Simulation summary

crystal & space group & case & functional & electron effective mass [m₀] & expt. \\
\hline
mercury magnesium sulfide HgMg2S3 & No. 156 & - & WC & 0.15 & - \\
ordered Sc0.5Al0.5N & No. 115 & biaxially strained by +1.5% in the (100) plane, cell otherwise fixed & PBE & 0.67 & - \\
ordered Ga0.5Al0.5N & No. 160 & at 3 GPa & PBEsol+SOC & 0.23 & - \\
zinc-blende boron phosphide & No. 216 & - & GLLB-SC & 0.31 & electron mass = 0.67 m_e (zincblende, 300 K) \\